- intermetallic RuCoNi2 (space group #187), (11-20)-oriented surface, 5.1-Å-thick slab: r2SCAN meta-GGA net magnetization 1.32 μB/atom